DFT results

## beta-silicon carbide, +1% isotropic strain within the (111) plane
PBEsol on HSE06 bands+SOC results
electron mobility at 300 K (mean over directions): 2001 cm²/(V s)
electron mobility at 300 K (in the strained plane, on average): 2033 cm²/(V s)
electron mobility at 300 K (normal to the strained plane): 1938 cm²/(V s)
hole mobility at 300 K (mean over directions): 303.7 cm²/(V s)
hole mobility at 300 K (in the strained plane, on average): 106.3 cm²/(V s)
hole mobility at 300 K (normal to the strained plane): 698.3 cm²/(V s)
measured: unstrained SiC (3C, F-43m): electron mobility = 1000 cm²/(V s) (low field), hole mobility = 40 cm²/(V s) (300 K, maximum)

## ordered Mg<sub>0.5</sub>Zn<sub>0.5</sub>O in Pmmn, +0.75% isotropic strain within the (100) plane
PBEsol on HSE06 bands+SOC results
electron mobility at 300 K (mean over directions): 235.0 cm²/(V s)
electron mobility at 300 K (in the strained plane, on average): 248.9 cm²/(V s)
electron mobility at 300 K (normal to the strained plane): 207.2 cm²/(V s)